First-principles data

r2SCAN+rVV10 gives a surface Al atom (bonded to 5 O, and to Cl of the adsorbate; level with the adsorbate-free surface's top heavy atom) beside reacted SiMe3Cl (split into C3H9Si (on O) and Cl (on Al)) on Al$_{2}$O$_{3}$(1$\bar{1}$02) (α phase, clean surface) (at a coverage of 0.82/nm²) (remark: other products may be lower) a min. Al-O bond distance of 1.81 Å, a maximum Al–O bond length of 2.23 Å and an Al–Cl(ads) bond length of 2.20 Å.